Computed values

Task: estimate the DFT (PBEsol) result for monoclinic Hf2Ti4AuC4Cl3 (C2/m).
Answer: mass per unit volume 7.43 g/cc, ΔE vs. competing phases 74 meV atom⁻¹ and total DOS at the Fermi energy 0.24 per eV per atom

Q: What does DFT (r2SCAN) give for hexagonal Sc4ZrN5 (P63/mmc)?
A: The mass per unit volume is 4.92 g/cc, the ΔE vs. competing phases is 47 meV atom⁻¹, the cohesive energy per atom is 6.70 eV atom⁻¹ and the total DOS at the Fermi energy is 0.04 per eV per atom.